Computed values

According to PBEsol on r²SCAN+rVV10 geometries, perovskite GdScO3 ((111) film at 0% biaxial strain, space group P21/c, pseudocubic axes a ≤ b ≤ c) (remark: not checked against measurements; functionals give different space groups) has a ⟨Z*_aa⟩ of O of -2.49 e, a site-averaged b-axis Born effective charge of oxygen of -2.71 e and a mean cc component of the Born effective charge tensor of O of -2.71 e.
According to PBEsol on r²SCAN+rVV10 geometries, a perovskite CaTiO3 supercell of 8 formula units with 1 Ti replaced by In and another 1 by Nb (lowest arrangement found, stress-free, space group P1, pseudocubic axes a ≤ b ≤ c) (remark: not checked against measurements) has a ⟨Z*_aa⟩ of O of -2.93 e, a site-averaged b-axis Born effective charge of oxygen of -2.90 e and a mean cc component of the Born effective charge tensor of O of -2.87 e.
At the PBEsol on r²SCAN+rVV10 geometries level, Ruddlesden-Popper Sr4Ti3O10 with 1 K for Sr and 1 Ta for Ti in 2 formula units (lowest arrangement found, stress-free, space group C2, the ideal Ruddlesden-Popper cell's axes a ≤ b) (remark: not checked against measurements) shows a ⟨Z*_aa⟩ of O of -3.03 e, a site-averaged b-axis Born effective charge of oxygen of -3.03 e and a mean cc component of the Born effective charge tensor of O of -2.69 e.
At the PBEsol on r²SCAN+rVV10 geometries level, a BaTiO3-based perovskite alloy with 4 Sr on the Ba sublattice and 4 Zr on the Ti sublattice per 8 formula units (one quasi-random cell, stress-free, space group P1, pseudocubic axes a ≤ b ≤ c) (remark: not checked against measurements) shows a ⟨Z*_aa⟩ of O of -2.95 e, a site-averaged b-axis Born effective charge of oxygen of -2.93 e and a mean cc component of the Born effective charge tensor of O of -2.90 e.
At the PBEsol on r²SCAN+rVV10 geometries level, the 16-formula-unit anatase TiO2 cell containing 1 substitutional Sc_Ti and 1 interstitial Li_i (lowest arrangement found, stress-free, space group Pmm2, the ideal anatase cell's axes a ≤ b) (remark: not checked against measurements) shows a ⟨Z*_aa⟩ of O of -3.21 e, a site-averaged b-axis Born effective charge of oxygen of -3.18 e, a mean cc component of the Born effective charge tensor of O of -2.80 e, a ⟨Z*_aa⟩ of Li of 0.94 e, a site-averaged b-axis Born effective charge of lithium of 0.90 e and a mean cc component of the Born effective charge tensor of Li of 0.96 e.
At the PBEsol on r²SCAN+rVV10 geometries level, rock-salt-structured ZnO with Zn-site Be substitution (1 in 16 f.u.) (stress-free, space group R3m, pseudocubic axes a ≤ b ≤ c) (remark: not checked against measurements) shows a ⟨Z*_aa⟩ of O of -2.36 e, a site-averaged b-axis Born effective charge of oxygen of -2.36 e and a mean cc component of the Born effective charge tensor of O of -2.36 e.